First-principles data

the reaction Ni(CH2CHCH2)2* → Ni(CH2CHCH2)* + CH2CHCH2* on Ni/Si-terminated NiSi(111) precovered with 5.2 CH3 per nm², 1.16 nm² cell; rev-vdW-DF2 (remark: this method missed its lab check on clean surfaces' barriers; the saddle has no imaginary mode on a rigid slab; the surface itself rearranges; the layer rearranges into a higher form than its reference, and a lower one may exist; getting through the layer probably has a higher barrier; the saddle is mainly another motion than the bond's breaking; it binds differently on the clean surface); TS energy shift, covered minus clean surface, gas-referenced: 2.54 eV
reaction SiH3N(CH3)2* → N(CH3)2* + SiH3* on Ni-terminated δ-Ni2Si(100) (axes b < a < c) precovered with 13.4 Si per nm², cell cross-section 1.05 nm^2; optB88-vdW//rev-vdW-DF2 (remark: the same calculation in rev-vdW-DF2 missed its lab check on clean surfaces' barriers; the surface itself rearranges; it binds differently on the clean surface); TS energy shift, covered minus clean surface, gas-referenced: 0.87 eV
Si3H8(ads) → SiH3SiH2SiH2(ads) + H(ads) on NbSi2(10-12) (Si termination, F precoverage 16.3 nm⁻²), cell cross-section 1.53 nm^2; RPBE//rev-vdW-DF2 (remark: the layer has a lower arrangement that the search missed; the barrier may be far too high, as the path may not begin at the reactant's lowest pose; the surface itself rearranges; counts from the reactant's rearranged layer; the top may be too high, as its layer is in a higher form than the reactant's; may include a further rebuilding of the surface; it binds differently on the clean surface); TS energy shift, covered minus clean surface, gas-referenced: 3.18 eV
decomposition of CH3OH* into CH3O* and H* over Rh(211) with MeCp preadsorbed at 1.7 × 10¹⁴ cm⁻², cell cross-section 1.78 nm^2; RPBE//rev-vdW-DF2 (remark: the layer has a lower arrangement that the search missed; the clean surface's cell may differ in width); TS energy shift, covered minus clean surface, gas-referenced: 0.09 eV
the reaction Ru(C2H5)Cp(CO)2* → Ru(C2H5)Cp(CO)* + CO* on Ru(10-15) precovered with 11.8 H per nm², 1.69 nm² cell; optB88-vdW//rev-vdW-DF2 (remark: the same calculation in rev-vdW-DF2 missed its lab check on clean surfaces' barriers; the saddle has no imaginary mode on a rigid slab; it binds differently on the clean surface); TS energy shift, covered minus clean surface, gas-referenced: 1.48 eV
dissociation of adsorbed CH3CH2OH into adsorbed CH2CH2OH and H on Ir(111) with 1.9 preadsorbed Cp ligands per nm², cell cross-section 1.61 nm^2; r²SCAN+rVV10//rev-vdW-DF2 (remark: the same calculation in rev-vdW-DF2 missed its lab check on clean surfaces' barriers; the layer has a lower arrangement that the search missed; it binds differently on the clean surface; the clean surface's cell may differ in width); TS energy shift, covered minus clean surface, gas-referenced: 0.34 eV
elementary step N2H4* + I* ⟶ NH2NH* + HI* on I-precovered Mo(321) at 5.4 I per nm², cell cross-section 1.11 nm^2; optB88-vdW//rev-vdW-DF2 (remark: the same calculation in rev-vdW-DF2 missed its lab check on clean surfaces' barriers; the layer rearranges into a higher form than its reference, and a lower one may exist; it binds differently on the clean surface); TS energy shift, covered minus clean surface, gas-referenced: 1.55 eV
Ti(C6H6)2* → Ti(C6H6)* + C6H6* step on Si-terminated C54 TiSi2(111) at an Cl pre-coverage of 8.8 nm⁻², cell cross-section 1.82 nm^2; RPBE//rev-vdW-DF2 (remark: the layer has a lower arrangement that the search missed; the barrier may be far too high, as the path may not begin at the reactant's lowest pose; the surface itself rearranges; the layer rearranges into a higher form than its reference, and a lower one may exist; may include a further rebuilding of the surface; DFT didn't follow the whole path; it binds differently on the clean surface; the clean surface's value is doubtful); TS energy shift, covered minus clean surface, gas-referenced: -0.52 eV
the reaction SiCl4* → SiCl3* + Cl* on Si-terminated Mo3Si(110) precovered with 3.0 CO per nm², 1.35 nm² cell; optB88-vdW//rev-vdW-DF2 (remark: the same calculation in rev-vdW-DF2 missed its lab check on clean surfaces' barriers; DFT didn't follow the whole path; the clean surface's value is doubtful); TS energy shift, covered minus clean surface, gas-referenced: 0.02 eV
reaction AlH3(N(CH3)3)* → AlH2(N(CH3)3)* + H* on Al-terminated RuAl(100) precovered with 2.5 Me-amd per nm², 1.61 nm² cell, Me-amd: N,N'-dimethylacetamidinate; optB88-vdW//rev-vdW-DF2 (remark: the same calculation in rev-vdW-DF2 missed its lab check on clean surfaces' barriers; the clean surface's cell may differ in width); TS energy shift, covered minus clean surface, gas-referenced: 0.34 eV
reaction TiCpCl3* + H* → TiCpCl2* + HCl* on Al-terminated Al3Ti(110) precovered with 17.1 H per nm², cell cross-section 1.4 nm^2; r²SCAN+rVV10//rev-vdW-DF2 (remark: the same calculation in rev-vdW-DF2 missed its lab check on clean surfaces' barriers; the layer rearranges into a higher form than its reference, and a lower one may exist; the search may have missed a lower arrangement of the layer; the clean surface's value is doubtful; it binds differently on the clean surface); TS energy shift, covered minus clean surface, gas-referenced: 1.50 eV
the reaction RhCl3* + Si* → RhCl2* + SiCl* on Si-terminated MnP-type RhSi(011) (axes b < a < c) precovered with 12.6 Si per nm², 1.58 nm² cell; RPBE//rev-vdW-DF2 (remark: the barrier may be too high, as the path starts above the reactants' lowest state; the surface itself rearranges; the layer rearranges into a higher form than its reference, and a lower one may exist; the search may have missed a lower arrangement of the layer; the clean surface's value is doubtful; further bonds break past the saddle); TS energy shift, covered minus clean surface, gas-referenced: 1.43 eV
TaF5(ads) → TaF4(ads) + F(ads) on TaSi2(10-12) (Si termination, Cl precoverage 7.9 nm⁻²), cell cross-section 1.53 nm^2; optB88-vdW//rev-vdW-DF2 (remark: the same calculation in rev-vdW-DF2 missed its lab check on clean surfaces' barriers; the surface itself rearranges; counts from the reactant's rearranged layer; the top may be too high, as its layer is in a higher form than the reactant's; may include a further rebuilding of the surface; it binds differently on the clean surface); TS energy shift, covered minus clean surface, gas-referenced: 1.56 eV
the reaction Si2H6* → SiH3SiH2* + H* on Si-terminated tetragonal WSi2(112) precovered with 16.9 F per nm², 1.24 nm² cell; r²SCAN+rVV10//rev-vdW-DF2 (remark: the same calculation in rev-vdW-DF2 missed its lab check on clean surfaces' barriers; the layer has a lower arrangement that the search missed; the surface itself rearranges; counts from the reactant's rearranged layer; the top may be too high, as its layer is in a higher form than the reactant's; may include a further rebuilding of the surface; it binds differently on the clean surface); TS energy shift, covered minus clean surface, gas-referenced: 1.14 eV
the reaction HBr* → Br* + H* on Al-terminated Al3Ta(110) precovered with 7.2 Br per nm², 1.4 nm² cell; r²SCAN+rVV10//rev-vdW-DF2 (remark: the same calculation in rev-vdW-DF2 missed its lab check on clean surfaces' barriers; the layer has a lower arrangement that the search missed; the surface itself rearranges; may include a further rebuilding of the surface; the saddle is mainly another motion than the bond's breaking); TS energy shift, covered minus clean surface, gas-referenced: 0.25 eV
SiH3Cl* → SiH2Cl* + H* step on a CoSi(100) slab with Co/Si termination and 0.6 iPr-dad per nm² already adsorbed, 1.56 nm² cell, iPr-dad: 1,4-diisopropyl-1,4-diazabutadiene; optB88-vdW//rev-vdW-DF2 (remark: the same calculation in rev-vdW-DF2 missed its lab check on clean surfaces' barriers; the clean surface's value is doubtful; the clean surface's cell may differ in width); TS energy shift, covered minus clean surface, gas-referenced: -0.21 eV